Computed values

We ran r²SCAN+rVV10, against HSE06's band edges on Be on Al's site in Al3SbI6 (space group P21) and found that its defect acceptor level above the valence band edge is 0.63 eV, its ionization energy of the deepest defect level, measured from the nearer band edge is 0.63 eV, its E_peak of the acceptor emission is 1.90 eV and its classical capture barrier is 1.12 eV.
When N(O) in Ca1 O3 S1 (space group P63, #173) is calculated with r²SCAN, against HSE06's band edges, the defect acceptor level above the valence band edge is 0.92 eV and the depth of the deepest nitrogen defect level is 0.92 eV.
We ran r²SCAN, against HSE06's band edges on Be on Al's site in Sr12Al14O32Te (space group I-4) and found that its defect acceptor level above the valence band edge is 1.17 eV and its ionization energy of the deepest defect level, measured from the nearer band edge is 1.17 eV.
When Al(Si) in Ag1 In1 O6 Si2 (space group C2/c, #15) is calculated with r²SCAN, against HSE06's band edges, the defect acceptor level above the valence band edge is 1.83 eV and the ionization energy of the deepest defect level, measured from the nearer band edge is 1.83 eV.
When Zn(In) in In1 O4 Sb1 (space group I41md, #109) is calculated with r²SCAN+rVV10, against HSE06's band edges, the defect acceptor level above the valence band edge is 1.19 eV and the ionization energy of the deepest defect level, measured from the nearer band edge is 1.08 eV.
We ran r²SCAN+rVV10, against HSE06's band edges on Ag(Cd) in Be1 Cd1 Mg2 S4 (space group Pmn21, #31) and found that its defect acceptor level above the valence band edge is 1.44 eV, its ionization energy of the deepest defect level, measured from the nearer band edge is 1.44 eV, its E_peak of the acceptor emission is 2.15 eV and its classical capture barrier is 3.19 eV.
We ran r²SCAN, against HSE06's band edges on As on Se's site in CsBeScSe3 (space group Cmcm) and found that its defect acceptor level above the valence band edge is 0.84 eV, its ionization energy of the deepest defect level, measured from the nearer band edge is 0.84 eV, its defect-related photoluminescence (PL) peak energy is 1.16 eV and its classical capture barrier is 0.60 eV.
We ran r²SCAN+rVV10, against HSE06's band edges on Li(Zn) in ordered K1.5Na0.5Zn6O7 (space group Pm, #6) and found that its defect acceptor level above the valence band edge is 1.16 eV and its ionization energy of the deepest defect level, measured from the nearer band edge is 1.16 eV.
When Be(B) in B5 Cl3 O6 (space group R-3c, #167) is calculated with r²SCAN+rVV10, against HSE06's band edges (remark: relaxed again to a c axis 17% shorter than its try's), the defect acceptor level above the valence band edge is 2.72 eV and the ionization energy of the deepest defect level, measured from the nearer band edge is 2.72 eV.
When Mg(Al) in Al2 Mg1 S2 Se1 Te1 (space group R3m, #160) is calculated with r²SCAN+rVV10, against HSE06's band edges, the defect acceptor level above the valence band edge is 0.34 eV, the ionization energy of the deepest defect level, measured from the nearer band edge is 0.34 eV, the defect-related photoluminescence (PL) peak energy is 1.40 eV and the classical capture barrier is 0.64 eV.
When Li(Mg) in Br36 Hf1 Mg6 Pd5 (space group P321, #150) is calculated with r²SCAN+rVV10, against HSE06's band edges, the defect acceptor level above the valence band edge is 0.90 eV and the ionization energy of the deepest defect level, measured from the nearer band edge is 0.90 eV.
We ran r²SCAN+rVV10, against HSE06's band edges on In(Sn) in Hf1 I18 Mg3 Sn4 (space group P3, #143) (remark: relaxed again to a c axis 10% shorter than its try's) and found that its defect acceptor level above the valence band edge is 1.32 eV.
We ran r²SCAN, against HSE06's band edges on Te on I's site in KSr4P2I3 (space group R-3m) and found that its defect acceptor level above the valence band edge is 0.53 eV and its ionization energy of the deepest defect level, measured from the nearer band edge is 0.53 eV.
We ran r²SCAN, against HSE06's band edges on N on O's site in SnB4O7 (space group Pmn21) and found that its defect acceptor level above the valence band edge is 1.13 eV and its depth of the deepest nitrogen defect level is 1.13 eV.
When Ag vacancy in Ag2BiCl2F3 (space group P-1) is calculated with r²SCAN, against HSE06's band edges (remark: relaxed again to a c axis 7% shorter than its try's), the defect acceptor level above the valence band edge is 0.98 eV and the ionization energy of the deepest defect level, measured from the nearer band edge is 0.98 eV.
We ran a hydrogen-like model (on r²SCAN's band mass) on H(i) in ordered CuAlTe0.25S1.75 (space group Pm, #6) (remark: a hydrogen-like estimate) and found that its defect acceptor level above the valence band edge is 0.11 eV and its ionization energy of the deepest defect level, measured from the nearer band edge is 0.11 eV.
When As on Se's site in SrGeOSe2 (space group P212121) is calculated with r²SCAN+rVV10, against HSE06's band edges, the defect acceptor level above the valence band edge is 1.67 eV, the ionization energy of the deepest defect level, measured from the nearer band edge is 1.67 eV, the E_peak of the acceptor emission is 1.28 eV and the classical capture barrier is 0.91 eV.
We ran r²SCAN+rVV10, against HSE06's band edges on H(i) in I9 In4 K5 (space group I4/mmm, #139) and found that its defect acceptor level above the valence band edge is 0.88 eV, its ionization energy of the deepest defect level, measured from the nearer band edge is 0.88 eV and its H⁺ interstitial formation energy at the valence band edge is 1.50 eV.
We ran r²SCAN, against HSE06's band edges on As(Se) in Cs1 Sc1 Se3 Zn1 (space group Cmcm, #63) and found that its defect acceptor level above the valence band edge is 0.70 eV, its E_peak of the acceptor emission is 1.39 eV and its classical capture barrier is 0.88 eV.
We ran r²SCAN+rVV10, against HSE06's band edges on H(i) in Cl6 Hf1 Zr2 (space group Cm, #8) and found that its defect acceptor level above the valence band edge is 1.30 eV and its H⁺ interstitial formation energy at the valence band edge is 0.33 eV.
When Vac(K) in K1 Nb3 O9 Pd1 (space group Pnc2, #30) is calculated with r²SCAN, against HSE06's band edges, the defect acceptor level above the valence band edge is 0.52 eV and the ionization energy of the deepest defect level, measured from the nearer band edge is 0.52 eV.
We ran r²SCAN, against HSE06's band edges on Be on Al's site in Na2Ag2GaAl3O8 (space group P1) and found that its defect acceptor level above the valence band edge is 1.52 eV and its ionization energy of the deepest defect level, measured from the nearer band edge is 1.52 eV.
We ran r²SCAN+rVV10, against HSE06's band edges on Rb(Sr) in Br3 P1 Sr3 (space group I4132, #214) and found that its defect acceptor level above the valence band edge is 0.99 eV, its ionization energy of the deepest defect level, measured from the nearer band edge is 0.99 eV, its E_peak of the acceptor emission is 1.31 eV and its classical capture barrier is 1.05 eV.
When Be(Al) in wurtzite AlSb (space group P63mc, #186) is calculated with a hydrogen-like model (on r²SCAN's band mass) (remark: a hydrogen-like estimate), the defect acceptor level above the valence band edge is 0.05 eV and the ionization energy of the deepest defect level, measured from the nearer band edge is 0.05 eV.